Simulation summary

We ran hybrid DFT (HSE06) on an O vacancy near the interface of SiO2 on 4H-SiC(11-20) (0.6 Å into the amorphous SiO2 from interface 1, at a site bonded to 2 Si) (remark: one site in one model; shallow levels aren't counted) and found that its equilibrium charge state for E_F = E_VBM of 4H-SiC is 2 e and its stable charge state for E_F at the 4H-SiC conduction band minimum is 0.00 e.